First-principles data

tetragonal Mg-Cu-Au compound MgCuAu₆ in P4/mmm was studied in r2SCAN, where its mean Mg Bader volume equals 5.5 Å³, its mean Cu Bader volume equals 11.8 Å³ and its mean Au Bader volume equals 19.4 Å³.
rhombohedral CrSiTe₃ in R-3 was studied in r2SCAN+rVV10, where its electron mass m* in the basal (ab) plane equals 0.38 m₀ and its electron effective mass along c equals 0.82 m₀.
Within r2SCAN, tetragonal Pt-Ga-Sn compound Pt₁₂GaSn₃ in P4/mmm is found to have a resistivity–mean free path product along the worst axis of 79.9 ×10⁻¹⁶ Ω m².
orthorhombic W-Mo compound W₃Mo in Immm was studied in r2SCAN, where its enthalpy of formation equals 0.0 eV atom⁻¹.